Computed values

Crystal	Functional	Remark	Thermochemical reaction threshold ΔE(0 K) [eV]
the gas-phase dissociative electron attachment e⁻ + BF2I → BFI + F⁻	B2GP-PLYP-D3(BJ)//ωB97X-D3(BJ)	not checked against measurements	3.69
fragmentation of an isolated CuCl(PF3) molecule into CuCl⁻ and PF3 upon electron attachment	B2GP-PLYP-D3(BJ)//ωB97X-D3(BJ)	not checked against measurements	0.40
gas-phase ion-pair formation e⁻ + HfCp → Hf⁺ + Cp⁻ + e⁻	B2GP-PLYP-D3(BJ)//ωB97X-D3(BJ)	not checked against measurements; spin-contaminated; an atom's spin-orbit lowering may be too small	8.97
gas-phase dissociative ionization e⁻ + Ti(NHMe)4 → Ti(NHMe)3⁺ + NHMe + 2 e⁻	r2SCAN-D4//ωB97X-D3(BJ)	not checked against measurements	9.08
fragmentation of an isolated AlH2(OH) molecule into AlH2⁻ and OH upon electron attachment	r2SCAN-D4//ωB97X-D3(BJ)	not checked against measurements	4.41
gas-phase dissociative electron attachment e⁻ + MoO(NMe2) → MoO⁻ + NMe2	ωB97M-V//ωB97X-D3(BJ)	not checked against measurements; a ground state's spin is unsure	2.38
gas-phase dissociative electron attachment e⁻ + Se(OH)(OEt) → Se(OH) + OEt⁻	B2GP-PLYP-D3(BJ)//ωB97X-D3(BJ)	not checked against measurements	0.82
the gas-phase dissociative electron attachment e⁻ + Pd(PF3) → Pd⁻ + PF3	CCSD(T)//ωB97X-D3(BJ)	not checked against measurements	1.52